Simulation summary

Calculations on LiPdPSe$_4$ (I4/mcm) with HSE06 yield a theoretical lowest direct bandgap of 2.00 eV and a theoretical band gap with SOC of 1.52 eV. Calculations on Cu8GaGe2 (Immm) with r²SCAN yield a width of the hyperbolic region of 0.00 eV and a mean imaginary part of the interband dielectric function from 800 to 2500 nm of 45.